{"compound": "orthorhombic Ba2Pt intermetallic", "space_group": "Pnma, #62", "system": "(101) surface", "method": "DFT (r2SCAN)", "surface energy per unit area [J m⁻²]": 0.3}
{"compound": "orthorhombic PdVTe2 (palladium vanadium telluride)", "space_group": "Pmna, #53", "system": "(010) surface", "method": "r2SCAN+rVV10", "surface energy per unit area [J m⁻²]": 0.2}
{"compound": "Sr4SnTeSe", "space_group": "I212121", "system": "(011) surface", "method": "r2SCAN+rVV10", "remark": "perhaps lowered by a distortion", "surface energy per unit area [J m⁻²]": 0.7}
{"compound": "orthorhombic Ba2Cu3Ag intermetallic", "space_group": "Imm2, #44", "system": "(101) surface", "method": "DFT (r2SCAN)", "surface energy per unit area [J m⁻²]": 0.7}
{"compound": "tetragonal Sr5Ge3 (strontium germanide)", "space_group": "P4/ncc, #130", "system": "(001) surface", "method": "DFT (r2SCAN)", "surface energy per unit area [J m⁻²]": 0.7}
{"compound": "hexagonal TiTa4N5 (titanium tantalum nitride)", "space_group": "P-62m, #189", "system": "(11-20) surface", "method": "DFT (r2SCAN)", "surface energy per unit area [J m⁻²]": 2.9}
{"compound": "Mg3Hf4Co4Cu3Sb7", "space_group": "R3", "system": "(12-32) surface, no spin", "method": "DFT (r2SCAN)", "remark": "may be polar", "surface energy per unit area [J m⁻²]": 1.5}
{"compound": "monoclinic LiMnS2 (lithium manganese sulfide)", "space_group": "C2/m, #12", "system": "(101) surface", "method": "DFT (r2SCAN)", "surface energy per unit area [J m⁻²]": 0.5}
{"compound": "hexagonal lanthanum(III) bromide", "system": "(10-10) surface", "method": "r2SCAN+rVV10", "surface energy per unit area [J m⁻²]": 0.2}
{"compound": "wurtzite lithium bromide", "space_group": "P63mc, #186", "system": "(11-20) surface", "method": "r2SCAN+rVV10", "surface energy per unit area [J m⁻²]": 0.3}
{"compound": "orthorhombic BaHfZrOs3PtAl2", "space_group": "Pmmn, #59", "system": "(001) surface", "method": "DFT-PBEsol", "surface energy per unit area [J m⁻²]": 0.2}
{"compound": "TiIrP", "space_group": "F-43m", "system": "(110) surface", "method": "DFT (r2SCAN)", "surface energy per unit area [J m⁻²]": 2.0}